Computed values

Compound & Symmetry & Method & Remark & V/N [Å3/atom] \\
\hline
AlNiPt & P3m1 & EAM (force field) & doubtful: it relaxed to a cell whose proportions differ from the given one's by over 8% & 13.8 \\